TaNbP2 (space group Pmmn) by r2SCAN => formation energy -0.63 eV/atom